| Formula | Symmetry | System | Method | Substitutional energy [eV] |
|---|---|---|---|---|
| PbSe₂ | I4/mcm | Na incorporated on the Pb sublattice, on 1 of 8 sublattice sites | HSE06 | -0.68 |